Simulation summary

monoclinic hafnia (space group P21/c), pair made of a magnesium atom occupying a hafnium lattice site and a tungsten atom occupying a hafnium lattice site, charge -2, spin 1, about C1 symmetry, nucleus: Hf with 7 O at 2.06 to 2.25 Å, 3.41 Å from the atom with the most spin
functional: PBEsol on HSE06 geometries
remark: hardly checked against measurements for such a metal; the isotropic part lacks core polarization
¹⁷⁷Hf Fermi contact hyperfine interaction: 10.2 MHz
dipolar ¹⁷⁷Hf hyperfine coupling constant T (A∥ = a_iso + 2T): -0.28 MHz